Computed values

CH3N(CH3)CH2C(CH3)(O)O on Cu(111) | rev-vdW-DF2 | minimum bond length from adsorbed-species oxygen to surface copper: 1.95 angstrom | C-N bond length of the adsorbed species: 1.48 angstrom | maximum C-C bond length within the adsorbate: 1.56 angstrom | d_max(C-O) within the adsorbate: 1.43 angstrom